Simulation summary

A Cl atom (in Cl3HW; bonded to W; Cl-W 2.32 Å; one of 2 alike) of the adsorbed product of the step O-WCl4* + AlHMe2 → O-WHCl3* + AlMe2Cl (earlier: WCl5 binds at O-H and loses Cl as HCl) on α-cristobalite SiO2(101) surface with 4.9 single silanol groups per nm² (coverage 0.61 per nm²) was studied in PBEsol ΔSCF on r²SCAN+rVV10 geometries (remark: not checked against measurements; the product may have lower forms), where its chemical shift ΔE_b of the chlorine 2p3/2 binding energy relative to chlorine bonded to hydrogen in HCl vapour equals -3.23 eV.
A Cl atom (in Cl3Ti; bonded to Ti; accepting an H bond from S; one of 3 alike) of the adsorbed product of the step S-H* + TiCl4 → S-TiCl3* + HCl on germanium (100) surface (2×1) whose dimers each carry one hydrogen atom and one SH group, with all the groups on the same side of the row (coverage 0.78 per nm²) was studied in HSE06 ΔSCF on r²SCAN+rVV10 geometries (remark: not checked against measurements; the product may have lower forms; less sure, as electrons probably drifted into a level that the hole pulls down), where its chemical shift ΔE_b of the chlorine 2p3/2 binding energy relative to chlorine bonded to titanium in TiCl4 vapour equals -1.84 eV.
A Cl atom (bonded to Nb; Cl-Nb 2.28 Å; one of 2 alike) of intact adsorbed NbCl5 on Ir(111), with a quarter layer of O in fcc hollows (2×2) (coverage 0.98 per nm²) was studied in RPBE ΔSCF on r²SCAN+rVV10 geometries (remark: not checked against measurements; partly dissociated, with a bond stretched by over 18%; at best metastable, as a reacted form is lower; a bond of the surface opens), where its ΔE_B(Cl 2p3/2) + Φ(adsorbate-free surface), relative to the average over 5 Cl bonded to Nb in gaseous NbCl5 equals -2.25 eV.
A Cl atom (bonded to Al of the surface) of the adsorbed product of the step BCl3 → BCl2* + Cl* on clean α-Al2O3(0001) surface (coverage 0.73 per nm²) was studied in r²SCAN ΔSCF on r²SCAN+rVV10 geometries (remark: not checked against measurements; the product may have lower forms), where its chemical shift ΔE_b of the chlorine 2p3/2 binding energy relative to chlorine bonded to boron in BCl3 vapour equals -3.66 eV, its Cl 2p3/2 binding-energy shift excluding final-state relaxation, relative to Cl bound to B in gaseous BCl3 equals -2.72 eV and its final-state component ΔE_final of the Cl 2p3/2 shift from Cl bonded to B in BCl3 gas equals -0.94 eV.